First-principles data

Formula  Space group  Case  Method  Theoretical smallest direct gap [eV]  Energy relative to the unstrained cell [meV/atom]  Uniaxial stress, positive in tension [GPa]  experimental value
CuAu-ordered copper aluminium diselenide  P-4m2  uniaxially strained by +0.8% along [110]  HSE06+D3  2.110  0.159  0.337  unstrained CuAlSe2 (chalcopyrite, I-42d): band gap 2.7 eV (direct)